Simulation summary

- the gas-phase dissociative electron attachment e⁻ + MoO2EtCl → MoO2Cl + C2H5⁻: CCSD(T)//ωB97X-D3(BJ) (remark: not checked against measurements; some of this molecule's thresholds have a large triples correction) thermochemical threshold E_th(0 K) 3.11 eV
- electron-impact ion-pair formation from gas-phase NH₂OH giving H₂NO⁺ and H⁻, parent molecule: hydroxylamine: PBE0-D3(BJ)//ωB97X-D3(BJ) (remark: not checked against measurements) thermochemical threshold E_th(0 K) 11.72 eV
- reaction Co(O₂CH)(g) + e⁻ → Co(g) + O₂CH⁺(g, rearranged) + 2e⁻: B2GP-PLYP-D3(BJ)//ωB97X-D3(BJ) (remark: not checked against measurements; spin-contaminated; an electronic state is unsure) thermochemical threshold E_th(0 K) 10.88 eV
- gas-phase dissociative ionization e⁻ + MeNHNH2 → CH3NNH2⁺ + H + 2 e⁻, parent molecule: methylhydrazine: ωB97M-V//ωB97X-D3(BJ) thermochemical threshold E_th(0 K) 10.28 eV
- gas-phase dissociative electron attachment e⁻ + SiMe2I2 → SiMe2I⁻ + I: PBE0-D3(BJ)//ωB97X-D3(BJ) (remark: not checked against measurements) thermochemical threshold E_th(0 K) 1.60 eV
- gas-phase ion-pair formation e⁻ + InMe(NH2) → In(NH2)⁺ + CH3⁻ + e⁻: B2GP-PLYP-D3(BJ)//ωB97X-D3(BJ) (remark: not checked against measurements) thermochemical threshold E_th(0 K) 8.60 eV
- reaction InOI(g) + e⁻ → InI⁻(g) + O(g): PBE0-D3(BJ)//ωB97X-D3(BJ) (remark: not checked against measurements) thermochemical threshold E_th(0 K) 1.49 eV
- gas-phase dissociative electron attachment e⁻ + GeCl4(PMe3) → GeCl3(PMe3)⁻ (as loosely held pieces) + Cl: r2SCAN-D4//ωB97X-D3(BJ) (remark: not checked against measurements) thermochemical threshold E_th(0 K) 0.13 eV
- gas-phase dissociative electron attachment e⁻ + W(CO)5(NCMe) → W(CO)5⁻ + MeCN, NCMe: acetonitrile: r2SCAN-D4//ωB97X-D3(BJ) (remark: not checked against measurements) thermochemical threshold E_th(0 K) -0.80 eV
- gas-phase ion-pair formation e⁻ + LaH(OMe)2 → La(OMe)2⁺ + H⁻ + e⁻: r2SCAN-D4//ωB97X-D3(BJ) (remark: not checked against measurements) thermochemical threshold E_th(0 K) 6.78 eV
- the gas-phase dissociative electron attachment e⁻ + GaMe(PH3) → Ga(PH3)⁻ + CH3: CCSD(T)//ωB97X-D3(BJ) (remark: not checked against measurements) thermochemical threshold E_th(0 K) 2.27 eV
- gas-phase dissociative ionization e⁻ + YH(NHMe)2 → Y(NHMe)2⁺ + H + 2 e⁻: ωB97M-V//ωB97X-D3(BJ) (remark: not checked against measurements) thermochemical threshold E_th(0 K) 8.34 eV
- gas-phase O⁺ formation via e⁻ + AgO → Ag + O⁺ + 2e⁻: r2SCAN-D4//ωB97X-D3(BJ) (remark: not checked against measurements) thermochemical threshold E_th(0 K) 15.87 eV
- gas-phase dissociative electron attachment e⁻ + Si(NH2)(NMe2) → Si(NH2) + NMe2⁻: B2GP-PLYP-D3(BJ)//ωB97X-D3(BJ) (remark: not checked against measurements) thermochemical threshold E_th(0 K) 3.28 eV
- the gas-phase dissociative electron attachment e⁻ + SeH(NEtMe) → SeH⁻ + NEtMe: B2GP-PLYP-D3(BJ)//ωB97X-D3(BJ) (remark: not checked against measurements) thermochemical threshold E_th(0 K) -0.08 eV
- SiCl₃⁻ formation from CH₂(SiCl₃)₂ by gas-phase DEA with loss of neutral SiCl₃CH₂, parent molecule: bis(trichlorosilyl)methane: r2SCAN-D4//ωB97X-D3(BJ) (remark: not checked against measurements) thermochemical threshold E_th(0 K) 0.90 eV